Computed values

With r²SCAN+rVV10, we obtain for the reaction O-SiF3* + H2O → O-SiF2(OH)* + HF (co-reactant's ligand exchange; following O-H* + SiF4 → O-SiF3* + HF; the grafted Si is bonded to one O of the surface) on α-cristobalite SiO2(101) slab with 4.9 single Si–OH groups per square nanometer of surface (periodic cell with a 1.63 nm² cross section) a vacuum-aligned highest occupied eigenvalue of the slab in the final state without any gas-phase product of -8.20 eV, a post-reaction slab LUMO (vs. vacuum, any volatile product removed) of -1.66 eV and a reaction-induced change in the cell's outward surface dipole, with any gaseous byproduct removed, relative to the surface before the step of -0.07 e Å.